| formula | case | theory | remark | indium-115 quadrupolar coupling C_Q [MHz] |
|---|---|---|---|---|
| amorphous mixed oxide of indium, gallium and zinc in the atomic proportions 2:2:1 | In atom (bonded to 5 O; 2.68 Å from the defect) at interstitial H (charge -1; as a hydroxyl; nearest metals Ga at 2.5 Å, In at 2.7 Å, Ga at 3.2 Å, In at 3.2 Å and Ga at 3.5 Å) | LAK on r²SCAN geometries | such values missed their lab check, which had only other elements; a learned potential made the glass; it may ionize in a larger cell; metals trap two of the electrons, and in HSE06 such forms are almost never as stable as charge +1; includes a lasting rearrangement of the glass | 354 |